Simulation summary

strained cells' levels (r2SCAN, without spin-orbit coupling) run on CdZn4Se5 (I-4), temperature: 900, bands: hse06, carriers: electrons, doping: 19 finished: electrons' deformation potential = 5.8 eV